DFT results

MS2 gives hexagonal WMoN2 [P-6m2, no. 187] a mean density of states in a window of roughly ±0.2 eV centred on EF of 0.534 states/eV per atom and a ⟨vF⟩ of 6.251 10⁵ m/s. PBEsol gives monoclinic CrAlB3 [Cm, no. 8] (-3% (001) biaxial strain) an average in-plane stress (tensile positive) of -18.14 GPa.